Computed values

Formula  Symmetry  System  Theory  Remark  ¹⁴N nuclear quadrupole coupling constant [MHz]  η_Q
wurtzite AlN  P63mc  Sr(Al) defect, charge +2, spin 3/2, about Cs symmetry, nucleus: N with 4 Al at 1.85 to 1.91 Å, 2.78 Å from the atom with the most spin, mean of 2 alike  HSE06  the ground state is unsure; the sign means little, as η is near 1  0.11  0.99